Computed values

According to B2GP-PLYP-D3(BJ)//ωB97X-D3(BJ), the gas-phase dissociative electron attachment e⁻ + InCl2(OPh) → InCl2⁻ + OPh (remark: not checked against measurements; spin-contaminated) has a thermochemical threshold E_th(0 K) of -0.93 eV.